- O8 Pd1 Sr1 V2 [P-3, No. 147]: r2SCAN+D3(BJ) volume 13.1 Å³ per atom
- Zr2VB4 [Immm], +2.4% biaxial strain in the (001) plane, other dimensions held: HSE06 hybrid DFT density of electronic states g(E) within roughly 0.2 eV on either side of the Fermi level 0.388 states/eV per atom, E(ε) − E(0) 17.88 meV/atom, average in-plane stress (tensile positive) 10.56 GPa